beta-titanium(III) bromide (#193), under 1 GPa pressure / r²SCAN+D3(BJ) / relative volume variation: -5.362 %
Pt₅Au (#123), under 5 GPa pressure / r2SCAN / relative volume variation: -1.918 %